Calculated properties

crystal	symmetry	system	method	remark	result
Co8RuS8	Fm-3m	Co and Ru on each other's sites, charge: 0	DFT-r2SCAN	-	energy required to interchange two atoms on nearby lattice sites 1.12 eV
copper(I) thiocyanate	P63mc, no. 186	-	r2SCAN with HSE06 band edges	-	p-type doping limit above the VBM -0.68 eV; n-type pinning energy below the conduction band minimum 1.97 eV
ferroelectric orthorhombic hafnium oxide	-	Hf-site Mg neighboring Hf-site Mg	DFT-HSE06	Mg_Hf–Mg_Hf(-4) may not be converged	defect magnetic moment μ in the q = -4 state 0 Bohr magnetons
Ba7Al4Sb9	Pmmn, no. 59	(110) surface plane, terminated by half a plane of Sb over Ba	r2SCAN+rVV10	-	surface energy 0.71 J/m²